Simulation summary

[HSE06 (partly with r2SCAN force constants) + T-matrix and Boltzmann transport] C (space group Fd-3m, No. 227), Cr_C center, charge -1, 1 unpaired electron, no free-carrier scattering (remark: the same calculation in r2SCAN missed its lab check on dopants that give free carriers; leaves out scattering by the defect's spin or reorientation; rough, as its electronic state depends on the k-points): lattice thermal conductivity at room temperature for a defect concentration of 1 × 10¹⁷ cm⁻³ = 2590 W m-1 K-1, lattice thermal conductivity at room temperature for a defect concentration of 1 × 10¹⁸ cm⁻³ = 2410 W m-1 K-1, phononic thermal conductivity at room temperature with 1 × 10¹⁹ defects per cubic centimetre = 1680 W m-1 K-1, κ_latt(300 K) at a defect concentration of 1×10²⁰ cm⁻³ = 649 W m-1 K-1
[r2SCAN + T-matrix and Boltzmann transport] α-Al2O3 (space group R-3c, No. 167), Pt_Al center, charge -3, Pt relaxed off the site, no free-carrier scattering, 1e20 defects/cm³ (remark: this method missed its lab check on dopants that give free carriers; the defect's scattering is probably a little low; may not be converged in the phonon mesh): in-plane (⊥ c) lattice thermal conductivity at room temperature = 19.7 W m-1 K-1, lattice thermal conductivity along the c axis at room temperature = 20.5 W m-1 K-1
[r2SCAN + T-matrix and Boltzmann transport] rutile SnO2, Cr_Sn center, neutral, 2 unpaired electrons, averaged over directions (remark: this method missed its lab check; leaves out scattering by the defect's spin or reorientation): lattice thermal conductivity at room temperature for a defect concentration of 1 × 10¹⁷ cm⁻³ = 47.1 W m-1 K-1, lattice thermal conductivity at room temperature for a defect concentration of 1 × 10¹⁸ cm⁻³ = 47.0 W m-1 K-1, phononic thermal conductivity at room temperature with 1 × 10¹⁹ defects per cubic centimetre = 46.1 W m-1 K-1, κ_latt(300 K) at a defect concentration of 1×10²⁰ cm⁻³ = 39.1 W m-1 K-1, lattice thermal conductivity at room temperature for a defect concentration of 1 × 10²¹ cm⁻³ = 21.2 W m-1 K-1
[HSE06 (partly with r2SCAN force constants) + T-matrix and Boltzmann transport] α-Ga2O3 (space group R-3c), As on O's site, charge +5, As relaxed off the site, like an interstitial beside a vacancy, no free-carrier scattering, 1e20 defects/cm³ (remark: the same calculation in r2SCAN missed its lab check on dopants that give free carriers; the defect's scattering is probably a little low; rough, as a distortion around the defect is nearly unstable): in-plane (⊥ c) lattice thermal conductivity at room temperature = 7.39 W m-1 K-1, lattice thermal conductivity along the c axis at room temperature = 8.95 W m-1 K-1